Relaxed structures from a DFT study of AlMe2Cl adsorbed on zinc-blende ZnS(110), with one H2S for each top Zn, a third of them split into SH and H

They can include metastable forms and reference structures, such as a clean host or a free molecule. Learned potentials proposed many of the starting structures, and made any amorphous part.

A slab (AlC2ClH18S36Zn30), relaxed in r2SCAN+rVV10 with the first 24 atoms held:
88
Lattice="11.3905 0 0 0 10.7391 0 0 0 31" pbc="T T F"
S 1.895 3.932 5.009
S 5.694 3.935 5.002
S 9.492 3.94 5
S 1.895 9.301 5.009
S 5.688 9.309 5
S 9.487 9.304 5.002
Zn 0.001 4.998 5.58
Zn 3.793 4.993 5.576
Zn 7.592 4.996 5.572
Zn 3.789 10.368 5.58
Zn 7.589 10.366 5.572
Zn 11.387 10.363 5.576
Zn 5.689 2.686 6.943
Zn 9.492 2.686 6.937
Zn 5.689 8.055 6.937
Zn 9.491 8.056 6.943
Zn 1.89 2.691 6.958
Zn 1.901 8.06 6.958
S 3.791 1.343 7.074
S 7.591 1.341 7.067
S 11.386 1.336 7.069
S -0.001 6.712 7.073
S 3.794 6.706 7.069
S 7.59 6.71 7.067
S 1.891 3.996 8.928
S 5.707 4.005 8.912
S 9.488 3.986 8.924
S 1.885 9.39 8.903
S 5.692 9.369 8.915
S 9.489 9.371 8.92
Zn 11.365 0.001 8.984
Zn 3.791 5.335 8.964
Zn 11.379 5.348 8.982
Zn 7.614 5.361 8.97
Zn 3.804 10.725 8.983
Zn 7.591 10.725 8.98
Zn 1.881 7.968 10.72
Zn 5.695 2.612 10.761
S 3.803 6.708 10.825
S 7.604 6.736 10.829
S 3.786 1.335 10.861
S 7.594 1.302 10.891
S 11.385 1.355 10.857
Zn 1.895 2.735 10.899
Zn 9.469 2.709 10.88
S 11.367 6.677 10.882
Zn 5.693 8.1 10.871
Zn 9.51 8.108 10.879
S 1.941 9.493 12.543
S 5.659 4.173 12.579
Zn 11.357 5.175 12.676
Zn 3.588 5.388 12.715
Zn 7.745 5.357 12.658
Zn 7.613 10.558 12.703
Zn 11.286 10.721 12.702
Zn 3.993 0.06 12.801
S 5.711 9.283 12.838
S 1.866 3.925 12.852
S 9.453 3.889 12.855
S 9.53 9.295 12.854
H 2.015 8.665 13.606
H 5.579 3.447 13.715
H 6.806 7.66 14.141
H 8.076 2.308 14.248
H 0.277 2.435 14.179
H 10.674 7.64 14.172
H 4.489 7.655 14.34
S 3.511 6.754 14.599
S 7.729 6.768 14.609
S 3.814 1.344 14.67
H 6.288 1.504 14.73
S 11.19 6.515 14.75
H 1.078 6.962 14.744
H 1.608 1.143 14.784
S 7.607 1.141 14.764
S 0.212 1.21 14.75
H 6.841 5.977 15.291
H 4.136 0.352 15.522
H 2.146 4.039 15.949
Cl 5.743 4.324 16.218
Al 4.017 5.638 16.669
C 2.384 4.584 16.869
H 1.517 5.201 17.127
H 5.458 7.633 17.415
H 2.488 3.834 17.659
C 4.6 7.095 17.831
H 3.805 7.83 17.993
H 4.906 6.729 18.815

A slab (AlC2ClH18S36Zn30), relaxed in r2SCAN+rVV10 with the first 24 atoms held:
88
Lattice="11.3905 0 0 0 10.7391 0 0 0 31" pbc="T T F"
S 1.895 3.932 5.009
S 5.694 3.935 5.002
S 9.492 3.94 5
S 1.895 9.301 5.009
S 5.688 9.309 5
S 9.487 9.304 5.002
Zn 0.001 4.998 5.58
Zn 3.793 4.993 5.576
Zn 7.592 4.996 5.572
Zn 3.789 10.368 5.58
Zn 7.589 10.366 5.572
Zn 11.387 10.363 5.576
Zn 5.689 2.686 6.943
Zn 9.492 2.686 6.937
Zn 5.689 8.055 6.937
Zn 9.491 8.056 6.943
Zn 1.89 2.691 6.958
Zn 1.901 8.06 6.958
S 3.791 1.343 7.074
S 7.591 1.341 7.067
S 11.386 1.336 7.069
S -0.001 6.712 7.073
S 3.794 6.706 7.069
S 7.59 6.71 7.067
S 1.894 4.012 8.927
S 5.703 4.005 8.913
S 9.483 4.008 8.905
S 9.485 9.35 8.935
S 1.894 9.371 8.924
S 5.69 9.355 8.92
Zn 3.806 5.35 8.981
Zn 7.593 5.37 8.978
Zn 11.377 5.355 8.98
Zn 3.809 10.717 8.966
Zn 7.59 10.715 8.967
Zn 11.365 10.714 8.967
Zn 1.902 7.935 10.745
S 7.591 1.327 10.835
S 3.796 1.378 10.809
S 11.371 1.363 10.816
Zn 9.459 2.726 10.846
Zn 1.882 2.734 10.876
Zn 5.714 2.722 10.856
S 3.814 6.67 10.891
S 7.591 6.702 10.87
S 11.372 6.675 10.89
Zn 5.7 8.072 10.871
Zn 9.487 8.076 10.899
S 1.895 9.53 12.542
Zn 7.585 5.213 12.65
Zn 7.64 10.623 12.65
Zn 3.943 10.734 12.613
Zn 11.213 10.732 12.639
Zn 3.751 5.206 12.725
Zn 11.374 5.168 12.671
S 5.674 3.929 12.822
S 9.465 3.908 12.816
S 5.721 9.352 12.805
S 1.879 3.891 12.862
S 9.496 9.283 12.873
H 1.96 8.839 13.701
H 4.425 7.727 13.945
H 6.681 2.231 14.044
H 8.592 2.236 14.122
H 0.807 2.312 14.122
H 6.996 7.76 14.06
H 4.516 2.363 14.163
H 10.74 7.615 14.252
S 3.701 1.363 14.625
S 7.615 1.387 14.584
S 11.314 1.385 14.621
S 3.768 6.732 14.593
S 11.286 6.471 14.748
S 7.556 6.669 14.651
H 1.168 6.933 14.703
H 6.342 6.237 15.066
H 0.866 0.654 15.259
H 4.663 0.745 15.339
H 5.558 9.341 15.858
Cl 1.954 9.404 16.146
Al 3.549 7.933 16.654
C 5.233 8.924 16.817
H 6.056 8.302 17.183
H 5.127 9.755 17.522
H 1.937 6.175 17.607
C 2.876 6.63 17.936
H 3.589 5.819 18.106
H 2.678 7.094 18.907

A slab (AlC2ClH18S36Zn30), relaxed in r2SCAN+rVV10 with the first 24 atoms held:
88
Lattice="11.3905 0 0 0 10.7391 0 0 0 31" pbc="T T F"
S 1.895 3.932 5.009
S 5.694 3.935 5.002
S 9.492 3.94 5
S 1.895 9.301 5.009
S 5.688 9.309 5
S 9.487 9.304 5.002
Zn 0.001 4.998 5.58
Zn 3.793 4.993 5.576
Zn 7.592 4.996 5.572
Zn 3.789 10.368 5.58
Zn 7.589 10.366 5.572
Zn 11.387 10.363 5.576
Zn 5.689 2.686 6.943
Zn 9.492 2.686 6.937
Zn 5.689 8.055 6.937
Zn 9.491 8.056 6.943
Zn 1.89 2.691 6.958
Zn 1.901 8.06 6.958
S 3.791 1.343 7.074
S 7.591 1.341 7.067
S 11.386 1.336 7.069
S -0.001 6.712 7.073
S 3.794 6.706 7.069
S 7.59 6.71 7.067
S 1.892 4 8.927
S 5.709 4.008 8.91
S 9.487 3.99 8.921
S 1.884 9.385 8.907
S 5.691 9.366 8.916
S 9.491 9.366 8.925
Zn 3.792 5.338 8.965
Zn 7.614 5.365 8.972
Zn 11.378 5.352 8.987
Zn 3.803 10.721 8.979
Zn 7.592 10.719 8.978
Zn 11.366 10.737 8.98
Zn 1.879 7.96 10.725
S 11.385 1.364 10.842
Zn 5.697 2.612 10.757
S 3.802 6.702 10.832
S 7.604 6.747 10.827
S 3.788 1.335 10.853
S 7.594 1.3 10.885
Zn 1.9 2.739 10.896
Zn 9.464 2.713 10.877
S 11.37 6.663 10.902
Zn 5.689 8.102 10.877
Zn 9.521 8.106 10.888
S 1.946 9.499 12.54
S 5.657 4.173 12.573
Zn 7.741 5.36 12.646
Zn 11.357 5.132 12.694
Zn 3.571 5.361 12.712
Zn 7.616 10.562 12.698
Zn 11.293 10.735 12.678
Zn 3.996 0.068 12.795
S 5.713 9.289 12.844
S 1.864 3.888 12.87
S 9.434 3.884 12.852
S 9.541 9.308 12.862
H 2.004 8.68 13.61
H 5.59 3.447 13.709
H 6.809 7.662 14.145
H 8.139 2.312 14.222
H 10.695 7.62 14.166
H 4.486 7.644 14.319
S 3.516 6.74 14.594
S 7.736 6.769 14.604
S 0.23 1.305 14.685
H 1.634 1.336 14.684
S 3.806 1.376 14.65
H 6.339 1.55 14.742
H 1.092 6.931 14.74
S 7.645 1.158 14.753
S 11.199 6.498 14.758
H 6.854 5.975 15.289
H 0.186 0.244 15.514
H 4.084 0.385 15.519
H 2.15 4.043 15.997
Cl 5.762 4.316 16.217
Al 4.043 5.642 16.667
C 2.412 4.594 16.907
H 1.552 5.214 17.18
H 5.496 7.642 17.387
H 2.533 3.85 17.701
C 4.646 7.103 17.816
H 3.854 7.837 17.994
H 4.97 6.735 18.794

A slab (AlC2ClH18S36Zn30), relaxed in r2SCAN+rVV10 with the first 24 atoms held:
88
Lattice="11.3905 0 0 0 10.7391 0 0 0 31" pbc="T T F"
S 1.895 3.932 5.009
S 5.694 3.935 5.002
S 9.492 3.94 5
S 1.895 9.301 5.009
S 5.688 9.309 5
S 9.487 9.304 5.002
Zn 0.001 4.998 5.58
Zn 3.793 4.993 5.576
Zn 7.592 4.996 5.572
Zn 3.789 10.368 5.58
Zn 7.589 10.366 5.572
Zn 11.387 10.363 5.576
Zn 5.689 2.686 6.943
Zn 9.492 2.686 6.937
Zn 5.689 8.055 6.937
Zn 9.491 8.056 6.943
Zn 1.89 2.691 6.958
Zn 1.901 8.06 6.958
S 3.791 1.343 7.074
S 7.591 1.341 7.067
S 11.386 1.336 7.069
S -0.001 6.712 7.073
S 3.794 6.706 7.069
S 7.59 6.71 7.067
S 1.892 4 8.927
S 5.708 4.008 8.91
S 9.487 3.991 8.921
S 1.883 9.385 8.907
S 5.69 9.367 8.916
S 9.491 9.366 8.924
Zn 3.791 5.338 8.965
Zn 7.614 5.365 8.972
Zn 11.378 5.353 8.987
Zn 3.802 10.722 8.98
Zn 7.591 10.72 8.978
Zn 11.365 10.737 8.98
Zn 1.878 7.961 10.724
S 11.384 1.365 10.842
Zn 5.697 2.613 10.758
S 3.802 6.703 10.832
S 7.604 6.747 10.827
S 3.787 1.336 10.853
S 7.593 1.301 10.885
Zn 1.899 2.741 10.896
Zn 9.463 2.714 10.877
S 11.369 6.664 10.902
Zn 5.688 8.102 10.877
Zn 9.521 8.106 10.888
S 1.945 9.501 12.539
S 5.655 4.175 12.574
Zn 7.739 5.361 12.647
Zn 11.355 5.133 12.695
Zn 3.569 5.363 12.711
Zn 7.616 10.563 12.698
Zn 11.292 10.736 12.679
Zn 3.994 0.07 12.795
S 5.712 9.292 12.843
S 1.863 3.889 12.87
S 9.433 3.885 12.852
S 9.54 9.309 12.862
H 2.004 8.681 13.609
H 5.587 3.448 13.71
H 6.807 7.665 14.143
H 8.138 2.314 14.221
H 10.689 7.621 14.164
H 4.484 7.648 14.315
S 3.805 1.378 14.65
S 3.513 6.746 14.591
S 7.733 6.772 14.603
S 0.229 1.306 14.686
H 1.633 1.339 14.684
H 6.338 1.551 14.741
H 1.087 6.937 14.737
S 7.645 1.16 14.752
S 11.196 6.5 14.757
H 6.849 5.98 15.289
H 0.186 0.245 15.514
H 4.083 0.387 15.519
H 2.143 4.055 15.999
Cl 5.755 4.328 16.224
Al 4.035 5.655 16.668
C 2.404 4.608 16.907
H 1.544 5.229 17.178
H 5.487 7.655 17.384
H 2.525 3.866 17.703
C 4.634 7.12 17.813
H 3.842 7.857 17.982
H 4.952 6.758 18.795

A slab (AlC2ClH18S36Zn30), relaxed in r2SCAN+rVV10 with the first 24 atoms held:
88
Lattice="11.3905 0 0 0 10.7391 0 0 0 31" pbc="T T F"
S 1.895 3.932 5.009
S 5.694 3.935 5.002
S 9.492 3.94 5
S 1.895 9.301 5.009
S 5.688 9.309 5
S 9.487 9.304 5.002
Zn 0.001 4.998 5.58
Zn 3.793 4.993 5.576
Zn 7.592 4.996 5.572
Zn 3.789 10.368 5.58
Zn 7.589 10.366 5.572
Zn 11.387 10.363 5.576
Zn 5.689 2.686 6.943
Zn 9.492 2.686 6.937
Zn 5.689 8.055 6.937
Zn 9.491 8.056 6.943
Zn 1.89 2.691 6.958
Zn 1.901 8.06 6.958
S 3.791 1.343 7.074
S 7.591 1.341 7.067
S 11.386 1.336 7.069
S -0.001 6.712 7.073
S 3.794 6.706 7.069
S 7.59 6.71 7.067
S 1.892 3.998 8.929
S 5.703 4.011 8.904
S 9.489 3.995 8.918
S 1.881 9.384 8.91
S 5.693 9.369 8.914
S 9.491 9.359 8.926
Zn 11.362 0 8.98
Zn 3.787 5.347 8.98
Zn 7.609 5.364 8.975
Zn 11.384 5.352 8.986
Zn 3.801 10.716 8.97
Zn 7.596 10.718 8.973
Zn 1.885 7.952 10.72
S 3.78 1.352 10.832
Zn 5.7 2.624 10.752
S 7.584 6.732 10.841
S 7.605 1.319 10.867
S 11.388 1.348 10.855
Zn 9.483 2.722 10.873
Zn 1.889 2.757 10.913
S 3.807 6.705 10.851
S 11.379 6.652 10.906
Zn 5.681 8.108 10.877
Zn 9.513 8.066 10.872
S 5.63 4.176 12.568
S 1.933 9.471 12.573
Zn 11.257 10.649 12.643
Zn 3.935 0.036 12.71
Zn 0.007 5.136 12.724
Zn 7.705 5.35 12.675
Zn 7.648 10.563 12.651
S 9.442 3.92 12.837
Zn 3.531 5.473 12.822
S 5.712 9.351 12.822
S 1.903 3.894 12.881
S 9.509 9.238 12.853
H 2.056 8.623 13.624
H 5.564 3.386 13.657
H 6.833 7.765 14.027
H 8.448 2.27 14.077
H 10.856 7.642 14.235
H 4.267 7.763 14.19
Cl 11.38 1.255 14.566
S 3.846 1.363 14.647
H 6.605 1.752 14.631
S 7.833 1.198 14.688
S 3.597 6.72 14.726
S 7.498 6.743 14.656
S 11.322 6.487 14.78
H 1.26 6.846 14.759
H 6.334 6.209 15.094
H 4.406 0.395 15.399
H 9.638 3.801 15.697
Al 1.815 1.276 15.939
H 2.022 9.443 16.041
H 1.716 3.809 16.099
S 8.801 4.016 16.728
C 1.678 2.998 16.833
C 1.889 10.25 16.77
H 9.414 5.167 17.05
H 0.967 10.035 17.318
H 0.737 3.093 17.383
H 2.492 3.166 17.544
H 2.713 10.162 17.486
